DFT results

Ca7Ni8Zn6Ge8 in Fm-3m by DFT (r2SCAN) -> E_form -0.37 eV per atom
BaMn2As2 in I4/mmm by DFT (PBE) -> E_form -0.66 eV per atom
CrCo3AgSe5 in Pm by DFT (r2SCAN) -> E_form -0.39 eV per atom
Ca2MnO3 in Fddd by DFT (r2SCAN) -> E_form -2.74 eV per atom